Calculated properties

Q: What does PBEsol give for Cs2NaGaH6 (Fm-3m)?
A: The formation energy is -0.19 eV per atom.

Task: estimate the PET-OMAD-S (machine-learned potential) result for GaIn3BNP4 (No. 8).
Answer: formation energy -0.11 eV per atom

Q: What does PET-MAD-S 1.6 (machine-learned potential) give for Ga2Zn2Pt2Ag (No. 166)?
A: The formation energy is -0.44 eV per atom.

Task: estimate the optB86b-vdW result for ZnMg5 (No. 187).
Answer: formation energy 0.00 eV per atom

Q: What does rMS-RPBEl give for ordered TlAlSe0.5Te1.5 (No. 156) (remark: doubtful: it includes the strain energy of another functional's geometry)?
A: The formation energy is -0.24 eV per atom.

Q: What does r2SCAN+rVV10 give for SnPb5Se6 (No. 164) (remark: doubtful: it includes the strain energy of another functional's geometry)?
A: The formation energy is -0.65 eV per atom.

Q: What does r²SCAN give for Cu3Sr2BaO6 (No. 12)?
A: The formation energy is -1.87 eV per atom.

Task: estimate the PBEsol result for ScTi3N4 (Cmmm).
Answer: formation energy -1.96 eV per atom

Q: What does PBEsol give for Al2PtRh (No. 123)?
A: The formation energy is -1.02 eV per atom.

Task: estimate the PBEsol result for Ag2CuIn (P4/mmm).
Answer: formation energy 0.02 eV per atom

Task: estimate the SevenNet-0 (machine-learned potential) result for Ag6TeO6 (R-3) (remark: doubtful: it relaxed to a cell whose proportions differ from the given one's by over 8%).
Answer: formation energy -0.42 eV per atom

Task: estimate the PBEsol result for Mg2CdZn2Se5 (R3m).
Answer: formation energy -0.85 eV per atom